Computed values

1. 4H-SiC, defect pair of the Si vacancy and Cl replacing C, polytype: 4H, defect charge: 0, total spin: 1/2, C site: hexagonal, Si site: quasi-cubic, approx. defect point group: C1: r2SCAN on HSE06 geometries integrated spin density summed over all C sites 0.96 electrons, integrated spin density summed over all Cl sites 0.01 electrons, integrated spin density summed over all Si sites 0.03 electrons